Relaxed structures from a DFT study of MoCp2Cl2 adsorbed on Mo(110) precovered with 5.7 CH3 per nm²

They can include metastable forms and reference structures, such as a clean host or a free molecule. Learned potentials proposed many of the starting structures, and made any amorphous part.

A slab (C10H30Mo100), relaxed in rev-vdW-DF2 with the first 50 atoms held:
140
Lattice="13.6343 0 0 -4.5448 12.8545 0 0 0 22.5" pbc="T T F"
Mo 0 0 6
Mo 2.727 0 6
Mo 5.454 0 6
Mo 8.181 0 6
Mo 10.907 0 6
Mo -0.909 2.571 6
Mo 1.818 2.571 6
Mo 4.545 2.571 6
Mo 7.272 2.571 6
Mo 9.998 2.571 6
Mo -1.818 5.142 6
Mo 0.909 5.142 6
Mo 3.636 5.142 6
Mo 6.363 5.142 6
Mo 9.089 5.142 6
Mo -2.727 7.713 6
Mo 0 7.713 6
Mo 2.727 7.713 6
Mo 5.454 7.713 6
Mo 8.181 7.713 6
Mo -3.636 10.284 6
Mo -0.909 10.284 6
Mo 1.818 10.284 6
Mo 4.545 10.284 6
Mo 7.272 10.284 6
Mo 0.909 1.286 8.226
Mo 3.636 1.286 8.226
Mo 6.363 1.286 8.226
Mo 9.089 1.286 8.226
Mo 11.816 1.286 8.226
Mo 0 3.856 8.226
Mo 2.727 3.856 8.226
Mo 5.454 3.856 8.226
Mo 8.181 3.856 8.226
Mo 10.907 3.856 8.226
Mo -0.909 6.427 8.226
Mo 1.818 6.427 8.226
Mo 4.545 6.427 8.226
Mo 7.272 6.427 8.226
Mo 9.999 6.427 8.226
Mo -1.818 8.998 8.226
Mo 0.909 8.998 8.226
Mo 3.636 8.998 8.226
Mo 6.363 8.998 8.226
Mo 9.089 8.998 8.226
Mo -2.727 11.569 8.226
Mo 0 11.569 8.226
Mo 2.727 11.569 8.226
Mo 5.454 11.569 8.226
Mo 8.181 11.569 8.226
Mo 2.724 0.005 10.455
Mo 5.454 -0.001 10.462
Mo 10.906 0.024 10.451
Mo 7.274 2.545 10.45
Mo -0.908 2.571 10.462
Mo 1.823 2.566 10.455
Mo 4.544 2.596 10.451
Mo 9.996 2.576 10.455
Mo 0.911 5.117 10.451
Mo 3.634 5.149 10.453
Mo 6.363 5.141 10.461
Mo 9.093 5.135 10.455
Mo -1.819 5.166 10.451
Mo -2.73 7.718 10.455
Mo 0.001 7.712 10.462
Mo 2.731 7.706 10.455
Mo 5.453 7.738 10.451
Mo 8.182 7.687 10.451
Mo -3.632 10.277 10.456
Mo -0.91 10.308 10.451
Mo 1.82 10.258 10.45
Mo 4.542 10.289 10.454
Mo 7.273 10.283 10.462
Mo 3.64 12.848 10.455
Mo 9.092 12.83 10.451
Mo 3.65 1.222 12.602
Mo 0.896 1.345 12.602
Mo 6.366 1.311 12.607
Mo 11.816 1.258 12.607
Mo 5.452 3.828 12.606
Mo 10.922 3.794 12.602
Mo 0.003 3.882 12.607
Mo 8.168 3.916 12.602
Mo -0.91 6.4 12.607
Mo 4.559 6.365 12.601
Mo 1.805 6.487 12.602
Mo 7.275 6.453 12.607
Mo -1.804 8.935 12.602
Mo 0.913 9.024 12.607
Mo 6.362 8.972 12.606
Mo 9.077 9.058 12.602
Mo -0.001 11.542 12.607
Mo 5.468 11.507 12.602
Mo 2.715 11.629 12.602
Mo 8.184 11.595 12.607
Mo 9.09 1.284 12.679
Mo 2.727 3.854 12.679
Mo 9.999 6.427 12.679
Mo 3.636 8.998 12.678
Mo -2.727 11.568 12.679
C 7.408 0.358 14.414
C 10.774 2.213 14.415
C 1.047 2.929 14.414
C 4.413 4.784 14.412
C 8.317 5.5 14.415
C -1.951 7.355 14.415
C 1.954 8.071 14.414
C 5.32 9.925 14.414
C 9.226 10.642 14.415
C -1.042 12.496 14.415
H 3.636 0.729 14.715
H 0.913 1.84 14.71
H 10.907 3.3 14.714
H 8.185 4.411 14.71
H 4.547 5.871 14.71
H 1.822 6.982 14.709
H -1.819 8.441 14.715
H 9.094 9.553 14.711
H 5.453 11.012 14.715
H 2.731 12.124 14.711
H 8.345 0.659 14.924
H 6.586 0.895 14.944
H 11.595 1.671 14.944
H 9.835 1.91 14.92
H 1.984 3.232 14.923
H 0.225 3.467 14.946
H 5.236 4.242 14.938
H 3.476 4.482 14.922
H 9.254 5.8 14.925
H 7.495 6.038 14.945
H -1.13 6.814 14.944
H 10.744 7.052 14.919
H 2.892 8.371 14.925
H 1.133 8.609 14.944
H 6.141 9.384 14.944
H 4.381 9.622 14.918
H -3.471 10.944 14.924
H 8.405 11.18 14.945
H -0.221 11.955 14.944
H -1.981 12.193 14.92

A slab (C10H30Mo100), relaxed in rev-vdW-DF2 with the first 50 atoms held:
140
Lattice="13.6343 0 0 -4.5448 12.8545 0 0 0 22.5" pbc="T T F"
Mo 0 0 6
Mo 2.727 0 6
Mo 5.454 0 6
Mo 8.181 0 6
Mo 10.907 0 6
Mo -0.909 2.571 6
Mo 1.818 2.571 6
Mo 4.545 2.571 6
Mo 7.272 2.571 6
Mo 9.998 2.571 6
Mo -1.818 5.142 6
Mo 0.909 5.142 6
Mo 3.636 5.142 6
Mo 6.363 5.142 6
Mo 9.089 5.142 6
Mo -2.727 7.713 6
Mo 0 7.713 6
Mo 2.727 7.713 6
Mo 5.454 7.713 6
Mo 8.181 7.713 6
Mo -3.636 10.284 6
Mo -0.909 10.284 6
Mo 1.818 10.284 6
Mo 4.545 10.284 6
Mo 7.272 10.284 6
Mo 0.909 1.286 8.226
Mo 3.636 1.286 8.226
Mo 6.363 1.286 8.226
Mo 9.089 1.286 8.226
Mo 11.816 1.286 8.226
Mo 0 3.856 8.226
Mo 2.727 3.856 8.226
Mo 5.454 3.856 8.226
Mo 8.181 3.856 8.226
Mo 10.907 3.856 8.226
Mo -0.909 6.427 8.226
Mo 1.818 6.427 8.226
Mo 4.545 6.427 8.226
Mo 7.272 6.427 8.226
Mo 9.999 6.427 8.226
Mo -1.818 8.998 8.226
Mo 0.909 8.998 8.226
Mo 3.636 8.998 8.226
Mo 6.363 8.998 8.226
Mo 9.089 8.998 8.226
Mo -2.727 11.569 8.226
Mo 0 11.569 8.226
Mo 2.727 11.569 8.226
Mo 5.454 11.569 8.226
Mo 8.181 11.569 8.226
Mo 0.003 0.01 10.45
Mo 6.365 5.151 10.45
Mo -0.003 7.703 10.45
Mo 2.73 7.723 10.45
Mo -0.906 10.294 10.45
Mo 9.995 10.274 10.45
Mo 6.36 12.845 10.45
Mo 2.722 0.002 10.453
Mo 5.454 0 10.48
Mo 1.818 2.571 10.48
Mo 4.548 2.568 10.454
Mo 7.269 2.561 10.45
Mo 10.001 2.581 10.45
Mo 12.721 2.574 10.454
Mo -1.818 5.142 10.48
Mo 0.913 5.14 10.453
Mo 3.633 5.132 10.45
Mo 9.085 5.144 10.454
Mo -2.723 7.711 10.453
Mo 5.45 7.716 10.454
Mo 8.181 7.713 10.48
Mo 1.814 10.286 10.454
Mo 4.545 10.284 10.48
Mo 7.276 10.282 10.453
Mo 3.64 12.852 10.454
Mo 0.943 1.256 12.612
Mo 6.329 1.316 12.613
Mo 9.023 1.29 12.605
Mo 11.883 1.281 12.605
Mo 10.942 3.826 12.613
Mo 2.693 3.887 12.613
Mo 5.388 3.862 12.605
Mo 8.247 3.852 12.605
Mo 1.752 6.432 12.605
Mo 4.611 6.423 12.605
Mo 7.306 6.397 12.613
Mo -0.943 6.457 12.613
Mo -1.884 9.003 12.604
Mo 0.975 8.994 12.605
Mo 3.67 8.968 12.613
Mo 9.056 9.028 12.613
Mo 0.034 11.54 12.612
Mo -2.661 11.565 12.604
Mo 5.42 11.599 12.613
Mo 8.114 11.574 12.604
Mo 3.637 1.287 12.68
Mo 0 3.857 12.68
Mo 9.998 6.427 12.68
Mo 6.362 8.998 12.68
Mo 2.727 11.569 12.681
C 1.965 0.328 14.42
C 5.304 2.241 14.419
C 11.967 2.9 14.419
C 1.669 4.814 14.42
C 8.33 5.472 14.42
C -1.966 7.384 14.419
C 4.695 8.042 14.419
C 8.033 9.955 14.419
C 1.058 10.614 14.419
C 4.396 12.525 14.419
H 9.032 0.769 14.698
H 11.876 1.803 14.698
H 5.394 3.338 14.699
H 8.239 4.374 14.699
H 1.76 5.911 14.698
H 4.604 6.944 14.698
H -1.875 8.482 14.698
H 0.968 9.516 14.698
H 8.124 11.053 14.698
H -2.672 12.085 14.697
H 2.9 0.644 14.924
H 4.367 1.923 14.92
H -0.732 3.218 14.922
H 0.734 4.497 14.923
H 9.266 5.789 14.922
H 10.733 7.067 14.923
H 5.631 8.36 14.922
H 7.097 9.638 14.924
H 1.993 10.932 14.924
H 3.461 12.208 14.923
H 1.132 0.825 14.97
H 6.137 1.744 14.972
H 11.133 3.397 14.971
H 2.503 4.317 14.972
H 7.496 5.968 14.971
H -1.132 6.888 14.971
H 3.861 8.538 14.971
H 8.867 9.459 14.971
H 0.225 11.112 14.97
H 5.23 12.029 14.971

A slab (C10H30Mo100), relaxed in rev-vdW-DF2 with the first 50 atoms held:
140
Lattice="13.6343 0 0 -4.5448 12.8545 0 0 0 22.5" pbc="T T F"
Mo 0 0 6
Mo 2.727 0 6
Mo 5.454 0 6
Mo 8.181 0 6
Mo 10.907 0 6
Mo -0.909 2.571 6
Mo 1.818 2.571 6
Mo 4.545 2.571 6
Mo 7.272 2.571 6
Mo 9.998 2.571 6
Mo -1.818 5.142 6
Mo 0.909 5.142 6
Mo 3.636 5.142 6
Mo 6.363 5.142 6
Mo 9.089 5.142 6
Mo -2.727 7.713 6
Mo 0 7.713 6
Mo 2.727 7.713 6
Mo 5.454 7.713 6
Mo 8.181 7.713 6
Mo -3.636 10.284 6
Mo -0.909 10.284 6
Mo 1.818 10.284 6
Mo 4.545 10.284 6
Mo 7.272 10.284 6
Mo 0.909 1.286 8.226
Mo 3.636 1.286 8.226
Mo 6.363 1.286 8.226
Mo 9.089 1.286 8.226
Mo 11.816 1.286 8.226
Mo 0 3.856 8.226
Mo 2.727 3.856 8.226
Mo 5.454 3.856 8.226
Mo 8.181 3.856 8.226
Mo 10.907 3.856 8.226
Mo -0.909 6.427 8.226
Mo 1.818 6.427 8.226
Mo 4.545 6.427 8.226
Mo 7.272 6.427 8.226
Mo 9.999 6.427 8.226
Mo -1.818 8.998 8.226
Mo 0.909 8.998 8.226
Mo 3.636 8.998 8.226
Mo 6.363 8.998 8.226
Mo 9.089 8.998 8.226
Mo -2.727 11.569 8.226
Mo 0 11.569 8.226
Mo 2.727 11.569 8.226
Mo 5.454 11.569 8.226
Mo 8.181 11.569 8.226
Mo 10.895 0.017 10.427
Mo 0.912 5.13 10.434
Mo 9.075 5.127 10.446
Mo -1.799 5.152 10.444
Mo 2.729 7.713 10.446
Mo 10.904 7.715 10.444
Mo 1.823 10.258 10.448
Mo 2.731 0.005 10.452
Mo 5.458 0.007 10.46
Mo -0.91 2.576 10.453
Mo 1.81 2.564 10.454
Mo 4.541 2.592 10.45
Mo 7.284 2.564 10.478
Mo 10.005 2.566 10.46
Mo 3.622 5.146 10.456
Mo 6.352 5.134 10.457
Mo 0 7.713 10.462
Mo 5.46 7.729 10.485
Mo 8.161 7.699 10.452
Mo -3.635 10.285 10.456
Mo -0.906 10.307 10.454
Mo 4.555 10.28 10.463
Mo 7.263 10.296 10.464
Mo -4.542 12.85 10.472
Mo 3.647 12.843 10.455
Mo 0.89 1.306 12.608
Mo 3.592 1.261 12.615
Mo 6.34 1.315 12.595
Mo 11.867 1.271 12.619
Mo -0.033 3.847 12.628
Mo 5.479 3.826 12.63
Mo 10.852 3.844 12.58
Mo 2.742 3.874 12.622
Mo 8.152 3.906 12.622
Mo 4.509 6.348 12.572
Mo -0.907 6.373 12.615
Mo 7.349 6.449 12.644
Mo 1.787 6.481 12.601
Mo 10.015 6.507 12.6
Mo -1.771 8.929 12.6
Mo 0.917 9.021 12.616
Mo 9.098 9.079 12.57
Mo 5.486 11.508 12.6
Mo -0.005 11.553 12.602
Mo 2.695 11.641 12.584
Mo 8.169 11.578 12.612
Mo 9.126 1.272 12.684
Mo 6.32 8.917 12.748
Mo 3.643 8.988 12.687
Mo -2.726 11.567 12.678
C 7.42 0.329 14.386
C -0.285 2.126 14.382
C 9.458 3.179 14.38
C 4.263 4.679 14.371
C -2.102 7.253 14.364
C 1.976 8.056 14.412
C 9.265 10.65 14.4
C -1.02 12.509 14.412
C 5.164 10.089 14.457
C 6.845 7.558 14.635
H 5.218 11.219 14.634
H 3.655 0.744 14.707
H 12.345 1.741 14.732
H -0.261 3.205 14.725
H 10.398 3.706 14.722
H 4.292 5.74 14.743
H 10.522 6.9 14.725
H 1.806 6.973 14.708
H -2.027 8.321 14.726
H 9.194 9.566 14.709
H 2.684 12.124 14.731
H 8.398 0.586 14.85
H 3.289 4.27 14.762
H 7.374 6.56 14.758
H 4.148 9.841 14.842
H 6.651 0.94 14.917
H 9.507 2.194 14.888
H 8.623 3.745 14.872
H 5.053 4.141 14.948
H 2.911 8.328 14.942
H 1.154 8.617 14.924
H -3.428 10.992 14.88
H 8.44 11.166 14.948
H -0.175 11.979 14.917
H -1.936 12.199 14.95
H 0.458 1.609 15.028
H -1.365 6.688 14.979
H 5.896 7.433 15.183
H 7.495 8.239 15.207
H 5.864 9.698 15.21

A slab (C10H30Mo100), relaxed in rev-vdW-DF2 with the first 50 atoms held:
140
Lattice="13.6343 0 0 -4.5448 12.8545 0 0 0 22.5" pbc="T T F"
Mo 0 0 6
Mo 2.727 0 6
Mo 5.454 0 6
Mo 8.181 0 6
Mo 10.907 0 6
Mo -0.909 2.571 6
Mo 1.818 2.571 6
Mo 4.545 2.571 6
Mo 7.272 2.571 6
Mo 9.998 2.571 6
Mo -1.818 5.142 6
Mo 0.909 5.142 6
Mo 3.636 5.142 6
Mo 6.363 5.142 6
Mo 9.089 5.142 6
Mo -2.727 7.713 6
Mo 0 7.713 6
Mo 2.727 7.713 6
Mo 5.454 7.713 6
Mo 8.181 7.713 6
Mo -3.636 10.284 6
Mo -0.909 10.284 6
Mo 1.818 10.284 6
Mo 4.545 10.284 6
Mo 7.272 10.284 6
Mo 0.909 1.286 8.226
Mo 3.636 1.286 8.226
Mo 6.363 1.286 8.226
Mo 9.089 1.286 8.226
Mo 11.816 1.286 8.226
Mo 0 3.856 8.226
Mo 2.727 3.856 8.226
Mo 5.454 3.856 8.226
Mo 8.181 3.856 8.226
Mo 10.907 3.856 8.226
Mo -0.909 6.427 8.226
Mo 1.818 6.427 8.226
Mo 4.545 6.427 8.226
Mo 7.272 6.427 8.226
Mo 9.999 6.427 8.226
Mo -1.818 8.998 8.226
Mo 0.909 8.998 8.226
Mo 3.636 8.998 8.226
Mo 6.363 8.998 8.226
Mo 9.089 8.998 8.226
Mo -2.727 11.569 8.226
Mo 0 11.569 8.226
Mo 2.727 11.569 8.226
Mo 5.454 11.569 8.226
Mo 8.181 11.569 8.226
Mo -0.898 2.58 10.445
Mo 9.078 5.159 10.434
Mo -2.718 7.685 10.45
Mo 5.443 7.694 10.449
Mo 8.198 7.717 10.448
Mo 1.824 10.302 10.447
Mo 0.902 12.851 10.427
Mo 6.378 12.852 10.424
Mo 0.011 0.005 10.461
Mo 1.823 2.589 10.461
Mo 4.549 2.559 10.453
Mo 7.264 2.577 10.458
Mo 9.999 2.569 10.459
Mo 3.646 5.128 10.482
Mo 6.374 5.144 10.455
Mo 11.815 5.14 10.478
Mo 0.908 5.166 10.466
Mo 0 7.713 10.46
Mo 2.719 7.703 10.453
Mo -3.634 10.277 10.467
Mo -0.917 10.279 10.461
Mo 4.545 10.276 10.454
Mo 7.273 10.289 10.455
Mo -1.825 12.838 10.468
Mo 3.637 12.852 10.46
Mo 0.909 1.216 12.599
Mo 3.737 1.337 12.582
Mo 6.431 1.298 12.612
Mo 9.101 1.262 12.613
Mo 11.816 1.27 12.617
Mo -0.006 3.799 12.632
Mo 8.186 3.782 12.612
Mo 10.892 3.83 12.564
Mo 2.649 3.87 12.632
Mo 1.833 6.427 12.63
Mo 7.29 6.351 12.612
Mo 10.008 6.447 12.646
Mo 4.53 6.487 12.626
Mo 0.928 8.936 12.582
Mo 3.728 9.023 12.62
Mo 6.422 8.998 12.577
Mo 9.117 8.989 12.611
Mo -1.859 9.104 12.609
Mo 0.01 11.533 12.618
Mo 8.108 11.539 12.601
Mo 2.679 11.554 12.618
Mo 5.366 11.602 12.618
Mo 5.396 3.916 12.672
Mo -0.967 6.448 12.727
Mo -2.697 11.632 12.736
C 12.059 2.98 14.344
C 7.881 9.83 14.347
C 7.923 2.11 14.387
C 3.798 2.901 14.383
C 5.824 5.748 14.387
C 0.833 7.388 14.424
C -1.398 10.627 14.415
C 3.911 10.726 14.368
C 1.271 0.134 14.632
C 11.303 6.473 14.635
H -1.319 9.516 14.636
H 0.759 1.137 14.742
H 6.919 1.723 14.733
H 3.689 1.827 14.71
H 12.032 1.91 14.71
H 7.959 3.186 14.734
H -0.587 3.38 14.724
H 6.785 6.253 14.712
H 10.189 6.276 14.746
H 6.909 9.393 14.719
H 3.909 9.656 14.734
H 7.867 10.89 14.728
H -0.35 11.007 14.664
H 4.883 11.155 14.75
H 0.953 8.461 14.752
H 4.7 3.242 14.929
H 2.932 3.436 14.858
H 5.849 4.778 14.922
H 5.014 6.352 14.874
H 1.687 6.855 14.915
H -0.081 7.025 14.925
H 8.672 9.307 14.935
H 8.666 1.581 15.024
H 11.283 3.495 14.952
H 3.119 11.237 14.964
H 2.202 0.236 15.211
H -1.882 5.639 15.202
H -2.182 7.406 15.201
H -2.01 11.002 15.248
H -3.954 12.305 15.166

A slab (C20Cl2H40Mo101, net moment 1.1 μB), relaxed in rev-vdW-DF2 with the first 50 atoms held:
163
Lattice="13.6343 0 0 -4.5448 12.8545 0 0 0 27.5" pbc="T T F"
Mo 0 0 6
Mo 2.727 0 6
Mo 5.454 0 6
Mo 8.181 0 6
Mo 10.907 0 6
Mo -0.909 2.571 6
Mo 1.818 2.571 6
Mo 4.545 2.571 6
Mo 7.272 2.571 6
Mo 9.998 2.571 6
Mo -1.818 5.142 6
Mo 0.909 5.142 6
Mo 3.636 5.142 6
Mo 6.363 5.142 6
Mo 9.089 5.142 6
Mo -2.727 7.713 6
Mo 0 7.713 6
Mo 2.727 7.713 6
Mo 5.454 7.713 6
Mo 8.181 7.713 6
Mo -3.636 10.284 6
Mo -0.909 10.284 6
Mo 1.818 10.284 6
Mo 4.545 10.284 6
Mo 7.272 10.284 6
Mo 0.909 1.286 8.226
Mo 3.636 1.286 8.226
Mo 6.363 1.286 8.226
Mo 9.089 1.286 8.226
Mo 11.816 1.286 8.226
Mo 0 3.856 8.226
Mo 2.727 3.856 8.226
Mo 5.454 3.856 8.226
Mo 8.181 3.856 8.226
Mo 10.907 3.856 8.226
Mo -0.909 6.427 8.226
Mo 1.818 6.427 8.226
Mo 4.545 6.427 8.226
Mo 7.272 6.427 8.226
Mo 9.999 6.427 8.226
Mo -1.818 8.998 8.226
Mo 0.909 8.998 8.226
Mo 3.636 8.998 8.226
Mo 6.363 8.998 8.226
Mo 9.089 8.998 8.226
Mo -2.727 11.569 8.226
Mo 0 11.569 8.226
Mo 2.727 11.569 8.226
Mo 5.454 11.569 8.226
Mo 8.181 11.569 8.226
Mo 8.175 0.009 10.432
Mo 10.9 0.002 10.434
Mo 1.822 2.578 10.435
Mo 4.52 2.576 10.433
Mo 9.102 5.149 10.419
Mo 11.807 5.127 10.447
Mo 6.367 5.153 10.45
Mo 2.761 7.687 10.449
Mo 5.449 7.734 10.426
Mo 8.206 7.742 10.449
Mo -0.886 10.272 10.434
Mo 4.515 10.274 10.439
Mo 7.257 2.586 10.467
Mo 9.992 2.599 10.47
Mo 12.718 2.562 10.466
Mo 0.922 5.137 10.455
Mo 3.645 5.141 10.485
Mo -2.724 7.719 10.459
Mo 0.002 7.709 10.464
Mo -3.627 10.277 10.478
Mo 1.814 10.283 10.482
Mo 7.281 10.283 10.468
Mo -1.804 12.834 10.462
Mo 0.923 12.849 10.466
Mo 9.076 12.851 10.466
Mo 6.379 1.271 12.539
Mo 0.913 8.97 12.527
Mo 5.515 11.616 12.534
Mo 0.903 1.22 12.579
Mo 3.628 1.213 12.592
Mo 9.018 1.283 12.593
Mo -0.031 3.735 12.594
Mo 5.411 3.8 12.649
Mo 10.839 3.89 12.634
Mo -0.827 6.404 12.608
Mo 1.781 6.369 12.634
Mo 7.228 6.396 12.555
Mo 10.087 6.441 12.578
Mo 3.695 9.01 12.64
Mo 6.412 9.063 12.588
Mo -2.734 11.531 12.578
Mo 11.704 1.327 12.675
Mo 2.65 3.775 12.68
Mo 8.131 3.965 12.735
Mo 4.552 6.439 12.682
Mo -1.817 9.037 12.693
Mo 9.081 8.96 12.738
Mo 2.783 11.521 12.734
Mo 8.194 11.655 12.692
Mo -0.017 11.606 12.752
C 7.58 0.64 14.39
C 12.095 3.091 14.393
C 10.366 7.931 14.427
C -0.104 9.741 14.402
C -3.744 12.492 14.389
H 4.925 3.017 14.533
C 6.732 12.273 14.45
C 4.111 0.1 14.649
C 5.003 5.298 14.608
C 6.161 6.22 14.597
C 0.331 6.277 14.571
H 10.302 6.804 14.625
C 7.626 9.107 14.606
C 3.271 10.223 14.633
H 5.657 11.937 14.595
H 0.997 0.712 14.697
H 3.659 1.133 14.738
H 8.56 1.101 14.722
H -0.551 3.516 14.722
C 6.961 3.962 14.742
C 7.391 5.368 14.663
H -2.208 8.129 14.712
H 3.503 9.109 14.727
H 6.537 9.379 14.735
H 11.321 3.788 14.824
H 1.41 6.545 14.79
H 0.696 9.065 14.793
H 0.184 10.75 14.784
H -2.887 11.91 14.809
H 11.251 0.455 14.852
H 6.804 1.252 14.897
H 3.984 5.654 14.874
H 3.004 12.5 14.877
H 12.016 2.167 14.995
C 5.479 3.919 14.956
H -1.017 9.497 14.978
H 9.029 12.183 14.993
H 0.192 5.337 15.124
H -0.219 7.072 15.107
H 8.149 9.915 15.142
H 5.07 0.173 15.185
Cl 2.457 3.584 15.229
H 6.114 7.112 15.224
H 7.766 8.18 15.18
H 2.355 10.309 15.24
H 4.094 10.686 15.201
H 7.258 11.678 15.214
H 7.588 3.233 15.27
H 8.236 5.716 15.262
H 9.783 8.361 15.254
H -1.115 12.352 15.27
Mo 4.311 4.378 16.717
H 6.245 2.01 16.906
Cl 3.249 6.488 17.107
C 5.633 2.643 17.544
H 3.692 1.537 17.572
C 4.287 2.384 17.908
H 7.02 4.346 18.047
C 6.035 3.893 18.119
C 3.831 3.449 18.743
C 4.915 4.381 18.872
H 2.844 3.538 19.187
H 4.881 5.317 19.423

A slab (C20Cl2H40Mo101, net moment 1.1 μB), relaxed in rev-vdW-DF2 with the first 50 atoms held:
163
Lattice="13.6343 0 0 -4.5448 12.8545 0 0 0 27.5" pbc="T T F"
Mo 0 0 6
Mo 2.727 0 6
Mo 5.454 0 6
Mo 8.181 0 6
Mo 10.907 0 6
Mo -0.909 2.571 6
Mo 1.818 2.571 6
Mo 4.545 2.571 6
Mo 7.272 2.571 6
Mo 9.998 2.571 6
Mo -1.818 5.142 6
Mo 0.909 5.142 6
Mo 3.636 5.142 6
Mo 6.363 5.142 6
Mo 9.089 5.142 6
Mo -2.727 7.713 6
Mo 0 7.713 6
Mo 2.727 7.713 6
Mo 5.454 7.713 6
Mo 8.181 7.713 6
Mo -3.636 10.284 6
Mo -0.909 10.284 6
Mo 1.818 10.284 6
Mo 4.545 10.284 6
Mo 7.272 10.284 6
Mo 0.909 1.286 8.226
Mo 3.636 1.286 8.226
Mo 6.363 1.286 8.226
Mo 9.089 1.286 8.226
Mo 11.816 1.286 8.226
Mo 0 3.856 8.226
Mo 2.727 3.856 8.226
Mo 5.454 3.856 8.226
Mo 8.181 3.856 8.226
Mo 10.907 3.856 8.226
Mo -0.909 6.427 8.226
Mo 1.818 6.427 8.226
Mo 4.545 6.427 8.226
Mo 7.272 6.427 8.226
Mo 9.999 6.427 8.226
Mo -1.818 8.998 8.226
Mo 0.909 8.998 8.226
Mo 3.636 8.998 8.226
Mo 6.363 8.998 8.226
Mo 9.089 8.998 8.226
Mo -2.727 11.569 8.226
Mo 0 11.569 8.226
Mo 2.727 11.569 8.226
Mo 5.454 11.569 8.226
Mo 8.181 11.569 8.226
Mo 2.715 0.011 10.448
Mo -0.906 2.576 10.433
Mo 4.528 2.59 10.434
Mo 6.379 5.141 10.437
Mo 9.088 5.147 10.437
Mo 0.012 7.693 10.443
Mo 2.726 7.705 10.423
Mo 1.835 10.264 10.439
Mo 7.29 10.28 10.447
Mo 0.015 0.015 10.46
Mo 8.197 0.007 10.459
Mo 10.919 0 10.458
Mo 1.815 2.576 10.457
Mo 7.27 2.57 10.475
Mo 9.998 2.568 10.491
Mo 3.639 5.138 10.473
Mo 11.807 5.134 10.463
Mo 0.911 5.159 10.472
Mo -2.711 7.676 10.453
Mo 5.462 7.715 10.466
Mo 8.181 7.724 10.457
Mo -3.629 10.276 10.455
Mo -0.917 10.284 10.463
Mo 4.552 10.269 10.456
Mo 0.913 12.847 10.461
Mo 6.275 1.26 12.542
Mo 0.904 1.238 12.601
Mo 3.612 1.227 12.608
Mo -0.025 3.79 12.574
Mo 10.877 3.833 12.58
Mo 1.786 6.424 12.632
Mo 4.504 6.393 12.555
Mo 10.041 6.464 12.617
Mo -1.787 9.047 12.575
Mo 1.004 9.034 12.562
Mo 3.72 9.002 12.608
Mo 9.098 8.973 12.568
Mo 8.244 11.484 12.601
Mo 0.029 11.559 12.569
Mo 5.478 11.587 12.556
Mo 9.086 1.235 12.714
Mo 11.83 1.238 12.68
Mo 2.668 3.85 12.678
Mo 5.446 3.83 12.669
Mo 8.18 3.851 12.685
Mo 7.296 6.418 12.664
Mo -2.67 11.521 12.748
Mo 2.739 11.579 12.676
Mo -0.906 6.468 12.777
Mo 6.325 9.022 12.752
C 10.445 0.258 14.402
C 7.427 0.538 14.363
C 2.097 0.623 14.413
C 12.165 3.099 14.366
C 8.057 9.864 14.389
C 1.178 10.612 14.358
H 4.842 3.285 14.506
H 11.558 0.325 14.602
C 5.391 5.524 14.578
C 0.537 6.532 14.62
C 11.282 6.499 14.64
C 4.898 9.082 14.632
C -2.148 10.27 14.625
H 3.102 1.049 14.72
H 6.449 0.978 14.713
H 8.198 1.262 14.729
H -0.556 3.651 14.725
C 7.025 3.819 14.735
H 1.663 6.569 14.746
H 10.157 6.615 14.721
H 3.774 8.918 14.703
H -1.774 9.204 14.688
H 0.956 9.561 14.702
H 5.692 12.033 14.672
H 11.289 3.633 14.817
C 7.71 5.116 14.755
H 4.437 6.047 14.838
C 6.714 6.189 14.78
H 2.186 10.805 14.792
H 8.212 10.92 14.758
H 1.355 1.307 14.896
H 12.222 2.138 14.909
C 5.565 4.071 14.935
H 8.869 9.262 14.862
H 7.127 9.522 14.884
H 0.484 11.261 14.936
H -2.524 12.518 14.951
H 3.041 12.487 14.975
H 9.994 0.827 15.233
H 7.479 2.97 15.249
Cl 2.545 3.895 15.224
H 11.527 5.598 15.222
H 0.265 5.657 15.23
H -2.003 7.365 15.22
H 0.209 7.439 15.152
H 5.05 10.023 15.188
H -3.074 10.264 15.221
H -1.386 10.81 15.206
H 8.667 5.228 15.265
H 5.261 8.254 15.258
H 6.833 7.028 15.468
Mo 4.452 4.585 16.695
H 5.914 1.915 16.776
Cl 3.504 6.732 17.119
C 5.475 2.645 17.452
H 3.373 1.908 17.641
H 7.176 4.081 17.834
C 4.137 2.63 17.923
C 6.133 3.811 17.978
C 3.94 3.756 18.771
C 5.176 4.488 18.808
H 3.014 4.028 19.268
H 5.347 5.412 19.354
